B3LYP-D4/C-PCM run on the first transition state in the aqueous cleavage of the Si-Si bond of SiF3-SiH2CH3 (a cluster model of carbon-doped silicon) by HF2⁻, 3 further explicit waters, etchant at 1 mol/L, associative path; at this point: Si-F forms finished: Si–Si(leaving group) distance = 2.333 Å, magnitude of the imaginary frequency ν‡ = 119 cm⁻¹, r(Si–F, forming) = 2.299 Å, attack angle relative to the bond to the leaving group = 79 degrees
DD-PBE0 run on chlorine incorporated in place of oxygen in an amorphous In-Ga-O network (In-to-Ga ratio of 1 to 2), fourfold oxygen site, Ga–O bonds of 1.88, 1.94, 2.03 and 2.07 Å before substitution, εF at the CBM, ½Cl2 and ½O2 as references (remark: a learned potential made the glass; not checked against measurements; one site in one model; includes a lasting rearrangement of the glass) finished: defect formation energy E^f[X^q] for q = +1 = 3.48 eV
optB88-vdW//rev-vdW-DF2 run on reaction Pt(acac)2(g) + 3/4 Zn(C2H5)2(g) → Pt(s) + 3/4 Zn(g) + 7/4 Hacac(g) + 15/8 C2H4(g) + 1/2 CO(g), Hacac: acetylacetone (enol), acac: acetylacetonate (remark: this method missed its lab check, putting depositions too far uphill) finished: E_elec(products) − E_elec(reactants) = 0.90 eV, thermodynamic driving force as ΔG of reaction at 200 °C, each gas at 1 bar = -1.54 eV, thermodynamic driving force as ΔG of reaction at 300 °C, each gas at 1 bar = -2.00 eV, thermodynamic driving force as ΔG of reaction at 400 °C, each gas at 1 bar = -2.46 eV
PBE0-D3(BJ)/SMD//B3LYP-D4 with no outer waters run on aqueous conversion of [Mn(NH3)5(H2O)]³⁺ (octahedral, quintet) to [Mn(NH3)5]³⁺ (square pyramidal, quintet), balancing H2O in the liquid state (remark: not checked against measurements) finished: ΔG°(25 °C) = 20.3 kJ/mol